Simulation summary

MACE-MPA-0 (machine-learned potential) gives a neutral yttrium vacancy defect (Vac_Y) (20-fold site) in monoclinic YRh2Pt in C2/m (36-atom cell, from the pure elements) a ΔE_f of 5.07 eV. r2SCAN+rVV10 predicts that a bismuth-on-tellurium substitution (Bi_Te) (site 6 of 7) in trigonal Zr3TiSeTe7 in P3m1 (1 in 21) has an energy of substitution of 1.66 eV. DFT-PBEsol gives a neutral manganese vacancy defect (Vac_Mn) in rhombohedral Hf2Mn3Ge in R-3m (24-atom cell) a mean outward relaxation of the nearest neighbours around the defect of -0.045 angstrom and a maximum atomic displacement in the host lattice of 0.075 angstrom. vdW-DF2 predicts that a (010)-oriented surface of monoclinic CaAgGe2 in P21/m (6.4 Å film) has a theoretical band-gap energy of 0.00 eV.